With r2SCAN meta-GGA, we obtain for Li2CaCdSb2 (Pmc21) a formation energy relative to the convex hull of 23 meV atom⁻¹, a cohesive energy per atom of 2.67 eV/atom, a ρ of 4.60 g/cm3 and a DFT+SOC formation energy of -0.773 eV/atom.

With r2SCAN meta-GGA, we obtain for Sc₂PtZn₃ (No. 69) an E_f of -0.7 eV/atom.

Calculations on Nb₂Ru₃Ga (No. 65) with r2SCAN meta-GGA yield a Vzz at the Nb nucleus of -1.95 ×10²¹ V/m², a Nb-site field-gradient asymmetry parameter of 0.39, a Nb quadrupolar coupling constant CQ (absolute value) of 15.1 MHz, a maximum niobium nuclear quadrupole resonance (NQR) frequency of 2.48 MHz, a Vzz at the Ga nucleus of 3.52 ×10²¹ V/m² and a Ga-site field-gradient asymmetry parameter of 0.26.

With HSE06 hybrid DFT, we obtain for CeOs4B4 (P42/n) a theoretical band-gap energy of 0.0 eV.